DFT results

wurtzite GaN in P63mc, (10-10) surface, 5.6 Å film by HSE06@PBE -> ionization energy 6.6 eV; vs experiment: GaN (P63mc): ionisation energy 7.5 eV (p-type; sum of electron affinity and band gap)
GaSb, (110)-oriented film, thickness of about 13 Å, with substitution of the outermost Sb by As by rSCAN -> ionization energy 4.9 eV
trigonal ordered ScIn0.5Ga0.5O3 in P-3m1, (10-10) face, 11.7 Å thick layer by WC -> ionization energy 5.4 eV
rhombohedral GaBAs2 in R3m, (11-20) face, 7.5 Å thick layer by HSE06@PBE -> ionization energy 5.3 eV